First-principles data

low-density non-crystalline InGaZnO4 (mass density 4.75 g/cm³), Ga atom (bonded to 4 O; 3.56 Å from the defect) at interstitial H (charge -1; as a hydroxyl; nearest metals Zn at 2.5 Å, Zn at 2.5 Å, Zn at 3.2 Å, Ga at 3.6 Å and In at 3.6 Å) by LAK on r²SCAN geometries (remark: such values missed their lab check; a learned potential made the glass; metals trap two of the electrons, and in HSE06 such forms are almost never as stable as charge +1; the sign means little, as η is near 1) => ⁷¹Ga quadrupolar coupling constant C_Q -13.7 MHz
amorphous Al2O3 with an unpassivated surface, reaction Al* + NbF5(g) → [1 Nb in Al's place, with 2 F adsorbed]* + AlF3(g) at a top Al atom (originally bonded to 3 O), surface area of 1.11 nm² per cell by HSE06-D3(BJ)//r²SCAN+rVV10 (remark: not checked against measurements; one patch of a glass that a learned potential made) => energy of reaction for the conversion -1.68 eV
gaseous AlMe2(OH2)⁻, singlet, in loosely held pieces, anion of: aquadimethylaluminium by ωB97X-D3(BJ) => zero-point energy 2.489 eV
LaLuO3 with the perovskite structure, epitaxial (001) film at -2% misfit strain, P21/m symmetry, apc ≤ bpc, single-domain state at 0 K, strain held fixed by DFT (PBEsol) (remark: not checked against measurements) => ΔD/(ε0 ΔE) normal to the film between E = ±1 MV/cm 33.1, out-of-plane induced polarization at 1 MV/cm 2.84 μC/cm², out-of-plane energy storage density at 1 MV/cm 1.43 J/cm³
amorphous SiO2 surface with OH at an areal density of 4.1 nm⁻², O atom (in a molecule with no bond to the surface; bonded to H and C; accepting an H bond from O, donating an H bond to O) of intact adsorbed MeOH, θ = 0.69 nm⁻² by r²SCAN+rVV10 (remark: one small patch, and a learned potential made the glass; the surface is metastable, as it has a lower form) => d_O-H 0.97 angstrom, d_O-C 1.43 angstrom, H···acceptor distance of the hydrogen bond accepted from O 1.61 angstrom, H···acceptor distance of the hydrogen bond donated to O 1.86 angstrom, z − z(top heavy atom of the adsorbate-free surface) -0.9 angstrom
Si(100)-(2×1), with one Br on each dimer atom, etch step (*Si)2(*SiBr)SiBr + HCl(g) → (*Si)2SiBrCl + *SiHBr (HCl breaking the Si-Si dimer bond), 1.18 nm² cell by transition-state theory on rev-vdW-DF2//r²SCAN+rVV10 (remark: r2SCAN+rVV10 missed its lab check on barriers) => common logarithm of the rate in s⁻¹ per empty site for crossing the barrier from the gas at 1 Torr and 25 °C -26.0, common logarithm of the rate in s⁻¹ per empty site for crossing the barrier from the gas at 1 Torr and 250 °C -13.7, common logarithm of the rate in s⁻¹ per empty site for crossing the barrier from the gas at 1 Torr and 600 °C -7.1, log10 of the rate constant in s⁻¹ for reaction from the adsorbed state at 25 °C -20.8, log10 of the rate constant in s⁻¹ for reaction from the adsorbed state at 250 °C -7.5
gas-phase reaction Si(NEt2)4 → SiH(NEt2)3 + EtN=CHMe by transition-state theory on ωB97M-V//PBE0-D3(BJ) (remark: not checked against measurements) => lg(k∞/s⁻¹) at T = 200 °C -23.3, lg(k∞/s⁻¹) at T = 300 °C -16.8, lg(k∞/s⁻¹) at T = 400 °C -12.3
GaAs, Ge_Ga, +1 charge state, excluding phonon scattering by free carriers by r²SCAN + T-matrix and Boltzmann transport (remark: this method missed its lab check on dopants that give free carriers; the defect's scattering is probably a little low) => lattice thermal conductivity κL (300 K, 1e17 defects/cm³) 42.6 W m⁻¹ K⁻¹, lattice component of the thermal conductivity at 300 K with 1 × 10¹⁸ defects per cm³ 42.5 W m⁻¹ K⁻¹, lattice thermal conductivity at 300 K for a defect concentration of 1 × 10¹⁹ cm⁻³ 42.3 W m⁻¹ K⁻¹, phononic thermal conductivity at 300 K with 1 × 10²⁰ defects per cubic centimeter 40.2 W m⁻¹ K⁻¹, lattice thermal conductivity (LTC) with 1 × 10^21 defects/cm^3 at T = 300 K 30.7 W m⁻¹ K⁻¹
reaction FeBr(g) → Fe(g) + Br(g) by r²SCAN-D4//ωB97X-D3(BJ) (remark: not checked against measurements; includes a large, rough spin-orbit shift; a ground state's spin is unsure) => bond dissociation energy D_0 3.31 eV
Si/Ti-terminated (131) surface of C54-type TiSi2 with an adsorbed NH3 layer (lattice constants a < b < c), in-plane cell area 1.11 nm² by RPBE//rev-vdW-DF2 (remark: not checked against measurements; at best metastable in rev-vdW-DF2; a forced packing, past saturation) => average binding energy per adsorbate at 7.2 per nm², with negative meaning bound -0.04 eV
subsurface O interstitial in CoSi(100) (Co/Si termination), O areal density 1.3 nm⁻², energetically preferred site between 2.15 and 4.3 Å deep by rev-vdW-DF2 (remark: this method missed its lab check on pure metals; the clean slab may be magnetic) => reaction energy for H2O(g) → O(absorbed) + H2(g) (negative if exothermic) 2.83 eV
gas-phase dissociative electron attachment e⁻ + InH3(py) → InH2(py)⁻ (as loosely held pieces) + H, py: pyridine by CCSD(T)//ωB97X-D3(BJ) (remark: not checked against measurements) => thermochemical reaction threshold ΔE(0 K) 2.08 eV